HfRuRh₂In₂ (space group Cmmm)
functional: r2SCAN
ρ_calc: 11.98 g/cm3
decomposition energy ΔEd (compound minus competing phases): 6 meV per atom
cohesive energy: 5.39 eV/atom
electronic DOS g(EF): 0.23 per eV per atom

P-3m1 CaO2H2(0001) on R-3m GaGeTe(0001)
functional: r2SCAN+rVV10
work of separation W_sep: 0.205 J/m²
shortest interatomic distance across the interface: 2.62 Å
interface dipole Δ: -0.161 eV

Pmmn Cu3Al(100) on P63mc BeO(10-10)
functional: r2SCAN+rVV10
remark: this method failed a lab check: work of separation
work of separation W_sep: 1.04 J/m²

Ir₅BeZn₂GaAl (space group P4mm)
functional: r2SCAN
atomic volume: 13 Å^3/atom